{"compound": "a single H adatom on bare NiSi(010), in the setting Pnma, whose b is the shortest axis", "method": "transition-state theory on rev-vdW-DF2 with r2SCAN+rVV10's prefactor", "remark": "the same calculation in r2SCAN+rVV10 missed its lab check on barriers; probably depends on the cell's size; the thin slab distorts; the surface is metastable, as it has a lower form", "surface-diffusion hop rate per path, second-lowest-barrier direction, 25 °C [s⁻¹]": 570, "surface-diffusion hop rate per path, second-lowest-barrier direction, 100 °C [s⁻¹]": 69000, "surface-diffusion hop rate per path, second-lowest-barrier direction, 250 °C [s⁻¹]": 1.7e+07, "surface-diffusion hop rate per path, second-lowest-barrier direction, 400 °C [s⁻¹]": 3.6e+08}